Calculated properties

Within PET-OMat-S (machine-learned potential), intermetallic Pt3IrAl4 in R3 is found to have a lowest q = 0 optical phonon frequency ν_opt (minus sign if imaginary) of 86.58 cm^-1.
titanium niobium nitride (Ti2NbN3) in C2/m was studied in PET-MAD-S 1.6 (machine-learned potential), where its lowest q = 0 optical phonon frequency ν_opt (minus sign if imaginary) equals 105.5 cm^-1.